At the LDA level, Ge$_{\mathrm{Sn}}$ (next to 4 Sn) in ordered Si$_{0.5}$Sn$_{0.5}$ in I-4m2, no. 119 (x_Ge = 10%) shows a mean density of states in a window of roughly ±0.4 eV centred on E$_F$ of 0.064 states/eV per atom.
According to PBEsol, a neutral Ga-on-Ag antisite (site 2 of 4) in Sr2Ag5Ga3 in P-4m2 (30-atom cell) has a mean density of states in a window of roughly ±0.4 eV centred on E$_F$ of 0.410 states/eV per atom.
At the MGGAC level, Mg$_{\mathrm{Y}}^{×}$ in Mg$_5$Y in R32, no. 155 (24 atoms per supercell) shows a mean density of states in a window of roughly ±0.4 eV centred on E$_F$ of 0.469 states/eV per atom.
At the r²SCAN level, V$_{\mathrm{Zn}}^{×}$ (site 1 of 3) in ordered Mg$_{1.5}$Zn$_{1.5}$La in R3m, no. 160 (32 atoms per supercell) shows a mean density of states in a window of roughly ±0.4 eV centred on E$_F$ of 0.436 states/eV per atom.
At the r²SCAN level, V$_{\mathrm{Pd}}^{×}$ (12-fold site) in ScPd$_5$Si in P4/mmm, no. 123 (28 atoms per supercell) shows a mean density of states in a window of roughly ±0.4 eV centred on E$_F$ of 0.203 states/eV per atom.
According to PBEsol, Ba$_2$Pt$_6$GeAs in R-3m, no. 166 has a mean density of states in a window of roughly ±0.4 eV centred on E$_F$ of 0.411 states/eV per atom.
At the r²SCAN level, Sb$_{\mathrm{Sn}}$ (4-fold site) in SrPdAuSn$_2$ in Cmme, no. 67 (substitution level 1/12) shows a mean density of states in a window of roughly ±0.4 eV centred on E$_F$ of 0.406 states/eV per atom.
At the PBEsol level, V$_{\mathrm{Au}}^{×}$ in Y$_2$Au$_2$In in P4/mbm, no. 127 (30 atoms per supercell) shows a mean density of states in a window of roughly ±0.4 eV centred on E$_F$ of 0.623 states/eV per atom.
According to r²SCAN, Ta substituting for Hf (site 2 of 2) in Hf3Ti4C7 in R-3m (16.7% Ta) has a mean density of states in a window of roughly ±0.4 eV centred on E$_F$ of 0.165 states/eV per atom.
At the PBEsol level, Ga$_{\mathrm{Ge}}$ in stannite Cu$_2$CoGeS$_4$ (substitution level 1/4) (remark: not the ground state) shows a mean density of states in a window of roughly ±0.4 eV centred on E$_F$ of 0.480 states/eV per atom, a spin polarization near E$_F$ of -32.59 %, a total magnetization of the cell of 10.99 μB and a maximum local spin moment of 1.911 μB.
At the r²SCAN level, N$_{\mathrm{C}}$ (site 2 of 2) in Ti$_4$C$_3$Sb in P6$_3$/mmc, no. 194 (x_N = 16.7%) shows a mean density of states in a window of roughly ±0.4 eV centred on E$_F$ of 0.459 states/eV per atom.
At the r²SCAN level, Re$_{\mathrm{Mn}}$ (next to 6 Mn and 8 V) in V$_2$Mn$_3$Al in P4/mmm, no. 123 (substitution level 1/12) (remark: doubtful) shows a mean density of states in a window of roughly ±0.4 eV centred on E$_F$ of 0.552 states/eV per atom, a spin polarization near E$_F$ of -52.55 %, a total magnetization of the cell of 8.305 μB and a maximum local spin moment of 2.254 μB.